Simulation summary

We ran r2SCAN meta-GGA on an O atom (bonded to 1 In and 3 Zn; 3.70 Å from the defect) at an O vacancy with one H 4.0 Å away (charge -1; as H on metal; the missing O was bonded to 2 In and 1 Ga; the metals nearest to the vacant site are Zn at 1.7 Å, In at 2.0 Å, In at 2.5 Å, Zn at 3.0 Å and Ga at 3.5 Å) in melt-quenched amorphous InGaZnO₄ (quench rate 270 K/ps) (remark: not checked against measurements; a learned potential made the glass; it may ionize in a larger cell; metals trap two of the electrons, and in HSE06 such forms are almost never as stable as charge +1; without the cell's charged background, about 0.2 eV higher per unit of positive charge; with the core hole its sign may differ) and found that its initial-state O 1s binding energy relative to the average for oxygen in the defect-free film is -0.08 eV and its change in the atom's initial-state O 1s binding energy on introducing the defect is -0.48 eV.